First-principles data

## CrB3P5 in P3m1
r2SCAN meta-GGA results
net magnetic moment μ: 0.00 μB per atom

## BaZn in Cmcm
DFT (PBE) results
net magnetic moment μ: 0.00 μB per atom

## CaPtAu2Si in P4/nmm
r2SCAN meta-GGA results
net magnetic moment μ: 0.00 μB per atom

## Li4Mg3CdAs4 in P-43m
r2SCAN meta-GGA results
net magnetic moment μ: 0.00 μB per atom

## FeO2H in P63/mmc
r2SCAN+rVV10 results
net magnetic moment μ: 0.00 μB per atom

## Sr3TaAs3O in R3m
DFT (PBE) results
net magnetic moment μ: 0.00 μB per atom

## KLaF4 in I41/amd
r2SCANh results
net magnetic moment μ: 0.00 μB per atom

## K2NbCl6 in P21/c
r2SCAN meta-GGA results
remark: the magnetic order is undecided
net magnetic moment μ: 0.11 μB per atom

## hexagonal InGaO3
r2SCAN meta-GGA results
net magnetic moment μ: 0.00 μB per atom

## Sm3Bi2 in I4/mmm
r2SCAN meta-GGA results
remark: 4f moments left out
net magnetic moment μ: 0.00 μB per atom

## CuTaMo2S6 in P63/mcm
DFT (PBE) results
net magnetic moment μ: 0.00 μB per atom

## Tl2TiCl6 in Fm-3m
r2SCAN+rVV10 results
net magnetic moment μ: 0.00 μB per atom

## Tl2TeI6 in P4/mnc
r2SCAN+rVV10 results
net magnetic moment μ: 0.00 μB per atom

## NaAgP2S6 in F222
HSE06 hybrid DFT results
net magnetic moment μ: 0.00 μB per atom

## LiNbN2 in P63/mmc
r2SCAN+rVV10 results
net magnetic moment μ: 0.00 μB per atom

## Mn2Pd4AlSb in P4/mmm
r2SCAN meta-GGA results
net magnetic moment μ: 1.07 μB per atom

## Fe(OH)F2 in I4122
r2SCAN+U results
net magnetic moment μ: 0.00 μB per atom

## Mn2V4O13 in C2/m
r2SCAN+U+rVV10 results
net magnetic moment μ: 0.00 μB per atom

## K2Ni3F9 in P-3m1
r2SCAN meta-GGA results
net magnetic moment μ: 0.00 μB per atom

## Cs2CuAuF8 in Immm
r2SCAN meta-GGA results
net magnetic moment μ: 0.00 μB per atom

## NaTl2RhF6 in Fm-3m
r2SCAN meta-GGA results
net magnetic moment μ: 0.00 μB per atom

## ZrRh in Pnma
r2SCAN meta-GGA results
net magnetic moment μ: 0.00 μB per atom

## NH3S4Cl2 in P-1
r2SCAN+D4 results
net magnetic moment μ: 0.00 μB per atom

## CoSbTe in Pmn21
r2SCAN+rVV10 results
net magnetic moment μ: 0.00 μB per atom